{"formula": "orthorhombic As₂SeS₂", "sg": "Cmc2₁", "xc": "r²SCAN+rVV10", "remark": "without LO-TO splitting", "top optical phonon [cm⁻¹]": 380}
{"formula": "orthorhombic AgNCl", "sg": "Fddd", "xc": "r²SCAN+rVV10", "remark": "without LO-TO splitting", "top optical phonon [cm⁻¹]": 2386}
{"formula": "MgBeSi2N4", "sg": "Pc", "xc": "r2SCAN meta-GGA", "remark": "without LO-TO splitting", "top optical phonon [cm⁻¹]": 968}
{"formula": "BaLa2Th2O8", "sg": "R-3m", "xc": "r2SCAN meta-GGA", "remark": "without LO-TO splitting", "top optical phonon [cm⁻¹]": 547}